| crystal | symmetry | theory | g(EF) [per eV per atom] |
|---|---|---|---|
| CaTaB4 | P6/mmm | r²SCAN | 0.30 |